Calculated properties

Within HSE06, B on N's site in BN (F-43m) (charge +3, spin 1/2, about C1 symmetry, nucleus: B with 4 N at 1.54 to 1.55 Å, 3.53 Å from the atom with the most spin) (remark: this charge is never the stable one; in a test radical the isotropic part was over 25% off the all-electron value) is found to have an A(¹¹B) principal value (smallest in magnitude) of 12.7 MHz, a principal ¹¹B hyperfine coupling constant with the second-largest absolute value of 12.8 MHz, a largest-magnitude principal value of the ¹¹B hyperfine tensor of 25.0 MHz and a core contribution to A_iso(¹¹B) of -3.52 MHz.